Simulation summary

Au(001) on top of LaScO3(100) by r2SCAN+rVV10 (remark: this method failed a lab check: a work of adhesion's change between two substrates) => reversible work per unit area to separate the interface into two free surfaces 0.960 J m⁻², adhesion energy Wad (capped at twice the metal's surface energy) 0.962 J m⁻², wetting angle 108 °
I4/mmm Bi2O2Se(112) grown on P-3m1 SrMg2As2(10-11) by r2SCAN+rVV10 => work per unit area to separate the interface into two free surfaces 0.820 J m⁻², shortest distance across the interface 1.96 Å, interface dipole 0.319 eV
I4/mmm In(101) grown on P63/mmc Zr(0001), coincidence cell 3 by r2SCAN+rVV10 => work per unit area to separate the interface into two free surfaces 2.83 J m⁻², shortest distance across the interface 3.10 Å, work function difference (In minus Zr) -0.350 eV
P63/mmc Hf(0001) grown on P-3m1 SnS2(0001) by r2SCAN+rVV10 (remark: this method failed a lab check: work of separation) => work per unit area to separate the interface into two free surfaces 3.56 J m⁻²